r2SCAN+U predicts that monoclinic Ca2MgPuO6 in P2_1/c, #14 has a magnetisation of 0.18 T.
r2SCAN+rVV10 gives orthorhombic Ba2MnInSe5 in Cmc2_1, #36 a magnetisation of 0.18 T and a spin polarisation at Fermi level of 100 %.
r2SCAN+rVV10 gives triclinic CeS2Cl5 in P1, #1 a magnetisation of 0.052 T.
DFT-r2SCAN predicts that tetragonal Bi16O25 in I-42m, #121 has a magnetisation of 0.034 T.
DFT-r2SCAN predicts that orthorhombic Ce3O3S2 in Pnma, #62 has a magnetisation of 0.16 T and a spin polarisation at Fermi level of 100 %.
DFT-r2SCAN predicts that monoclinic Fe8Co2Si in C2/m, #12 has a magnetisation of 2.25 T and a spin polarisation at Fermi level of -31 %.
r2SCAN+U+rVV10 gives CoS2O6F2 in P-3 a magnetisation of 0.25 T.
r2SCAN+rVV10 predicts that monoclinic Ba6Sb2AsS in P2_1/c, #14 has a magnetisation of 0.028 T and a spin polarisation at Fermi level of 96 %.
DFT-r2SCAN predicts that Fe14CoAl in Cmmm has a magnetisation of 2.37 T and a spin polarisation at Fermi level of -37 %.
r2SCAN+U+rVV10 gives monoclinic Rb3VBr7 in Cm, #8 a magnetisation of 0.030 T.
DFT-r2SCAN predicts that monoclinic Sr3CePu2N6 in C2/m, #12 has a magnetisation of 0.46 T.
DFT-r2SCAN predicts that Li2ScTiS4 in P2/m has a magnetisation of 0.085 T and a spin polarisation at Fermi level of 99 %.